Calculated properties

compound; symmetry; case; functional; remark; result
(010) GaNiV₄ surface; Cmmm; thickness t = 18.6 Å; r²SCAN; -; "mean distance to the nearest neighbour 2.509 Å; distance between the film's outermost nuclei 16.73 Å; shortest distance between two atoms 2.501 Å"
Mg4Cu2Zn; R-3m; (0001) surface, 21.1 Å film; r²SCAN; -; "mean distance to the nearest neighbour 2.680 Å; distance between the film's outermost nuclei 19.57 Å; shortest distance between two atoms 2.641 Å"
PtLa; -; (110) thin film, about 13 Å thick, with samarium in place of the outermost lanthanum; GGA-PBEsol; -; "mean distance to the nearest neighbour 2.878 Å; height between the outermost atoms 10.37 Å; distance from a replaced site to the nearest atom of the rest of the film 2.862 Å"
(100) InSrN surface; P4/nmm; thickness t = 3.8 Å; r²SCAN; -; "mean distance to the nearest neighbour 2.153 Å; distance between the film's outermost nuclei 2.173 Å; shortest distance between two atoms 2.032 Å"
(112̄0) La₅NS₄ surface; R3̄m; thickness t = 4.0 Å; r²SCAN; -; "mean distance to the nearest neighbour 2.633 Å; distance between the film's outermost nuclei 2.299 Å; shortest distance between two atoms 2.247 Å"
Co3PtCu3; R3m; (11-20) surface, 5.1 Å film; r²SCAN; -; "mean distance to the nearest neighbour 2.415 Å; distance between the film's outermost nuclei 4.185 Å; shortest distance between two atoms 2.325 Å"
CuZrP2; P4/nmm; (100) surface, 5.3 Å film; r²SCAN; -; "mean distance to the nearest neighbour 2.442 Å; distance between the film's outermost nuclei 3.749 Å; shortest distance between two atoms 2.273 Å"
(100) FeHfP surface; Pnma; thickness t = 15.5 Å; r²SCAN; -; "mean distance to the nearest neighbour 2.359 Å; distance between the film's outermost nuclei 14.94 Å; shortest distance between two atoms 2.126 Å"
(110) IrRu surface; I4₁/amd; thickness t = 8.1 Å; r²SCAN; -; "mean distance to the nearest neighbour 2.580 Å; distance between the film's outermost nuclei 6.501 Å; shortest distance between two atoms 2.548 Å"
MnPtCuAl; F-43m; (110) surface, 6.4 Å film; GGA-PBEsol; -; "mean distance to the nearest neighbour 2.543 Å; distance between the film's outermost nuclei 4.464 Å; shortest distance between two atoms 2.503 Å"
(112̄0) NiPtRu₂ surface; R3m; thickness t = 5.3 Å; r²SCAN; -; "mean distance to the nearest neighbour 2.474 Å; distance between the film's outermost nuclei 4.018 Å; shortest distance between two atoms 2.386 Å"
(311) antifluorite magnesium silicide surface; -; thickness t = 11.4 Å; r²SCAN; -; "mean distance to the nearest neighbour 2.595 Å; distance between the film's outermost nuclei 9.986 Å; shortest distance between two atoms 2.452 Å"
(112̄0) anti-CdCl2-type diyttrium carbide surface; -; thickness t = 10.7 Å; r²SCAN; -; "mean distance to the nearest neighbour 2.341 Å; distance between the film's outermost nuclei 8.972 Å; shortest distance between two atoms 2.285 Å"
(112̄0) PtLa₂Se surface; P6₃/mmc; thickness t = 10.3 Å; r²SCAN; -; "mean distance to the nearest neighbour 2.894 Å; distance between the film's outermost nuclei 8.333 Å; shortest distance between two atoms 2.822 Å"
VMnAl2; F-43m; (110) surface, 12.4 Å film; r²SCAN; doubtful; "mean distance to the nearest neighbour 2.533 Å; distance between the film's outermost nuclei 11.24 Å; shortest distance between two atoms 2.512 Å"
(001) SnSr₂S₃ surface; C2/c; thickness t = 7.9 Å; HSE; -; "mean distance to the nearest neighbour 2.691 Å; distance between the film's outermost nuclei 6.548 Å; shortest distance between two atoms 2.568 Å"
(100) ordered In₂S₁.₅Se₁.₅ surface; C2; thickness t = 19.6 Å; HSE; -; "mean distance to the nearest neighbour 2.561 Å; distance between the film's outermost nuclei 18.06 Å; shortest distance between two atoms 2.476 Å"
(0001) Bi₈Pd₃Pt surface; R3̄; thickness t = 3.9 Å; r²SCAN; -; "mean distance to the nearest neighbour 2.896 Å; distance between the film's outermost nuclei 1.831 Å; shortest distance between two atoms 2.891 Å"
(112̄0) AlPtLa₂ surface; R3m; thickness t = 11.3 Å; r²SCAN; -; "mean distance to the nearest neighbour 2.796 Å; distance between the film's outermost nuclei 9.537 Å; shortest distance between two atoms 2.529 Å"
(001) W₂Sc₂C₃ surface; C2/m; thickness t = 15.5 Å; r²SCAN; -; "mean distance to the nearest neighbour 2.097 Å; distance between the film's outermost nuclei 13.63 Å; shortest distance between two atoms 1.916 Å"
(110) GaMn₄Hf₅ surface; P4/mmm; thickness t = 4.5 Å; r²SCAN; -; "mean distance to the nearest neighbour 2.669 Å; distance between the film's outermost nuclei 2.914 Å; shortest distance between two atoms 2.643 Å"
Ti3Rh; Cmcm; (001) surface, 13.1 Å film; r²SCAN; -; "mean distance to the nearest neighbour 2.605 Å; distance between the film's outermost nuclei 10.89 Å; shortest distance between two atoms 2.494 Å"
(100) Ge₂C surface; I4̄m2; thickness t = 3.5 Å; r²SCAN; -; "mean distance to the nearest neighbour 2.024 Å; distance between the film's outermost nuclei 3.289 Å; shortest distance between two atoms 1.859 Å"
(100) AlV₅ surface; Cmmm; thickness t = 8.6 Å; r²SCAN; -; "mean distance to the nearest neighbour 2.511 Å; distance between the film's outermost nuclei 6.524 Å; shortest distance between two atoms 2.451 Å"
(110) RhFe₂Ti surface; F4̄3m; thickness t = 8.3 Å; GGA-PBEsol; doubtful; "mean distance to the nearest neighbour 2.477 Å; distance between the film's outermost nuclei 6.317 Å; shortest distance between two atoms 2.414 Å"
Zr₆CO₂; -; (101̄0) thin film, approximately 15 Å thick, indexed in the ordered unit cell, with S on the outermost O sites; GGA-PBEsol; -; "mean distance to the nearest neighbour 2.261 Å; height between the outermost atoms 14.14 Å; distance from a replaced site to the nearest atom of the rest of the film 2.449 Å"
Mg3Y3Ir2Au; P-62m; (10-10) surface, 19.1 Å film; r²SCAN; -; "mean distance to the nearest neighbour 2.775 Å; distance between the film's outermost nuclei 17.88 Å; shortest distance between two atoms 2.603 Å"
GdCuO2; R-3m; (11-20) surface, 5.4 Å film; GGA-PBEsol; -; "mean distance to the nearest neighbour 1.890 Å; distance between the film's outermost nuclei 3.364 Å; shortest distance between two atoms 1.782 Å"
V₂ZrHfSe₈; C2/m; two-dimensional crystal, 2 monolayers; r²SCAN+D3(BJ); -; "mean distance to the nearest neighbour 2.562 Å; height between the outermost atoms 9.370 Å; mean spacing of the layers 6.148 Å"
(010) Y₆GeTe₃Se₂ surface; C2/m; thickness t = 12.4 Å; r²SCAN; -; "mean distance to the nearest neighbour 2.879 Å; distance between the film's outermost nuclei 10.96 Å; shortest distance between two atoms 2.737 Å"
(010) RhMg₂Ca surface; Pnma; thickness t = 3.9 Å; r²SCAN; -; "mean distance to the nearest neighbour 2.600 Å; distance between the film's outermost nuclei 3.152 Å; shortest distance between two atoms 2.523 Å"
(110) ZnCuLaMg surface; F4̄3m; thickness t = 7.3 Å; r²SCAN; -; "mean distance to the nearest neighbour 2.844 Å; distance between the film's outermost nuclei 5.476 Å; shortest distance between two atoms 2.775 Å"